* Cu2InAlSe4 (space group I-42m): DFT (r2SCAN) basal-plane hole effective mass 0.70 m0, hole mass parallel to the c-axis 0.96 m0
* C18H20CuN4O6 (space group P-1): r2SCAN+rVV10 effective mass of holes in a direction inclined at 12° to [101] 6.4 m0, effective mass of holes in a direction inclined at 7° to [10−1] 12 m0
* Ge(PO4)F (space group Pnma): DFT (r2SCAN) b-axis hole effective mass 1.6 m0, hole mass parallel to the c-axis 12 m0, hole effective mass along [100] 18 m0
* K2Na3AuO4 (space group C2/m): DFT (r2SCAN) effective mass of holes in a direction inclined at 2° to [101] 1.8 m0, b-axis hole effective mass 2.9 m0, effective hole mass mh parallel to [10−1] 11 m0
* LuV2O6 (space group P-1): r2SCAN+U hole mass 2° off the c-axis 7.9 m0, mh* (36° from b) 26 m0
* SrAgPaS4 (space group Imma): r2SCAN+rVV10 hole effective mass along [100] 0.79 m0, b-axis hole effective mass 0.93 m0, hole mass parallel to the c-axis 3.1 m0
* PoS2 (space group C2/m): r2SCAN+rVV10 b-axis hole effective mass 0.23 m0, hole mass 12° off the c-axis 0.30 m0, hole effective mass at 12 degrees from the direction perpendicular to the bc plane 0.99 m0
* RaMn2As2 (space group I4/mmm): r2SCAN+rVV10 basal-plane hole effective mass 1.6 m0, hole mass parallel to the c-axis 0.51 m0
* K2AcUS4 (space group P2/m): r2SCAN+rVV10 b-axis hole effective mass 0.63 m0, effective mass of holes at 2° to the a-axis 24 m0
* Ba3Te2S (space group P-3m1): r2SCAN+rVV10 basal-plane hole effective mass 0.67 m0, hole mass parallel to the c-axis 1.2 m0
* MnPuO4(OH)2 (space group Cm): DFT (r2SCAN) b-axis hole effective mass 1.0 m0, hole mass 4° off the c-axis 1.3 m0, hole effective mass at 4 degrees from the direction perpendicular to the bc plane 8.1 m0
* CoPt3O6 (space group Cmmm): r2SCAN+U hole mass parallel to the c-axis 0.28 m0, b-axis hole effective mass 34 m0
* Sr2CoRuO6 (space group C2/m): r2SCAN+U hole effective mass mh* normal to the (001) plane 1.5 m0, b-axis hole effective mass 1.5 m0, hole effective mass along [100] 39 m0
* C18H10CrO5 (space group P-1): r2SCAN+rVV10 effective mass of holes in a direction inclined at 14° to [1−1−1] 35 m0
* Cs2PrBiS4 (space group P2/m): r2SCAN+rVV10 hole effective mass along [100] 0.30 m0, hole effective mass mh* normal to the (001) plane 1.6 m0, b-axis hole effective mass 1.9 m0
* RhSe6Cl3 (space group R-3c): r2SCAN+rVV10 basal-plane hole effective mass 1.8 m0, hole mass parallel to the c-axis 1.6 m0
* Cs3AsSe4 (space group Pnma): r2SCAN+rVV10 hole effective mass along [100] 4.4 m0, b-axis hole effective mass 7.9 m0, hole mass parallel to the c-axis 13 m0
* NaNpTiO6 (space group P-31c): DFT (r2SCAN) basal-plane hole effective mass 2.4 m0, hole mass parallel to the c-axis 7.2 m0
* LiUBrF4 (space group C2/m): r2SCAN+U hole mass 2° off the c-axis 25 m0
* K2SrPaS4 (space group P2/m): r2SCAN+rVV10 b-axis hole effective mass 7.6 m0
* Sr5PbSe6 (space group C2/m): r2SCAN+rVV10 effective mass of holes at 2° to the a-axis 3.1 m0, b-axis hole effective mass 3.6 m0, hole effective mass at 2° from the normal to the ab plane 4.4 m0
* Sr2SnSe2S2 (space group P21/m): r2SCAN+rVV10 b-axis hole effective mass 0.29 m0, hole effective mass at 7° from the normal to the ab plane 1.6 m0, effective mass of holes at 7° to the a-axis 1.8 m0
* CoF3 (space group C2/m): r2SCAN+U+rVV10 b-axis hole effective mass 12 m0, hole mass 4° off the c-axis 14 m0, hole effective mass at 4 degrees from the direction perpendicular to the bc plane 32 m0
* Si2Se3S (space group Cm): r2SCAN+rVV10 b-axis hole effective mass 1.2 m0, hole mass 2° off the c-axis 1.3 m0, hole effective mass at 2 degrees from the direction perpendicular to the bc plane 4.9 m0
* MnVP2O7 (space group C2): r2SCAN+U hole effective mass at 12° from the normal to the ab plane 13 m0, b-axis hole effective mass 19 m0, effective mass of holes at 12° to the a-axis 31 m0
* K3Pm3ZrS8 (space group R-3m): r2SCAN+rVV10 basal-plane hole effective mass 0.64 m0, hole mass parallel to the c-axis 7.5 m0
* Sr2Ag3RuO6 (space group C2/m): DFT (r2SCAN) b-axis hole effective mass 1.9 m0, hole effective mass at 6 degrees from the direction perpendicular to the bc plane 2.0 m0, hole mass 6° off the c-axis 4.4 m0
* AuGa4S7 (space group Pmn2_1): r2SCAN+rVV10 hole effective mass along [100] 0.63 m0, b-axis hole effective mass 8.7 m0, hole mass parallel to the c-axis 12 m0
* K5Mo4O14F (space group C2/c): DFT (r2SCAN) b-axis hole effective mass 13 m0, hole mass 12° off the c-axis 14 m0
* Cs2PS5 (space group P-1): r2SCAN+rVV10 effective hole mass at 13 degrees from the direction perpendicular to the a–c plane 1.9 m0, hole mass 14° off the c-axis 4.0 m0, effective mass of holes at 5° to the a-axis 33 m0
* KNa2AgO2 (space group Pnnm): DFT (r2SCAN) hole mass parallel to the c-axis 3.7 m0, hole effective mass along [100] 7.8 m0
* SrIn2O4 (space group Pnma): DFT (r2SCAN) hole mass parallel to the c-axis 2.7 m0, b-axis hole effective mass 4.5 m0, hole effective mass along [100] 8.9 m0